Simulation summary

With PBEsol, we obtain for the Bi_{Ge} defect in phenacite-type Ge3N4 (on 1 of 12 sublattice sites) (remark: doubtful) a total spin magnetic moment of the cell of 0.500 μ_B and a maximum spin magnetic moment on a single atom of 0.070 μ_B.
With GFN1-xTB (tight binding), we obtain for ordered Ge0.3Si0.7 (space group P1) (remark: doubtful: the k-points may have missed a band edge, or a crossing of bands) a theoretical largest energy gap near the Fermi level of 0.366 eV and a theoretical energy separation between the highest filled and lowest empty states of 0.366 eV. Experimentally, Ge0.3Si0.7 (alloy, amorphous) has an optical gap of 1.5 eV (film, hydrogenated (a-Si1-xGex:H)).